First-principles data

vdW-DF-C09 gives TiNiCuAl (F-43m) (+0.5% biaxial strain in the (001) plane) an average volume per atom of 12.9 Å^3/atom. r2SCAN meta-GGA predicts that rhombohedral ordered MgAl0.5Ga1.5O4 (R-3m, #166) has an average volume per atom of 10.1 Å^3/atom. GGA-PBEsol predicts that orthorhombic SnSb3 (Pmm2, #25) has an average volume per atom of 28.5 Å^3/atom. r2SCAN meta-GGA gives monoclinic Ba2N2H (C2/c, #15) (+2% biaxial strain in the (001) plane) an average volume per atom of 21.3 Å^3/atom. HSE06+D3(BJ) predicts that orthorhombic GaCl (Cmcm, #63) (+1.6% uniaxial strain along [001]) (remark: doubtful: it relaxed to a cell whose proportions differ from the given one's by over 8%) has an average volume per atom of 25.2 Å^3/atom. PBEsol+D3(BJ) gives hexagonal In2CuAuO4 (P-6m2, #187) (at 4 GPa) an average volume per atom of 13.7 Å^3/atom. r²SCAN+SOC gives triclinic Zn2Au8ScHf (P-1, #2) an average volume per atom of 17.3 Å^3/atom. HSE06 hybrid DFT gives tetragonal Sn2LaSb (P4/mmm, #123) an average volume per atom of 27.7 Å^3/atom.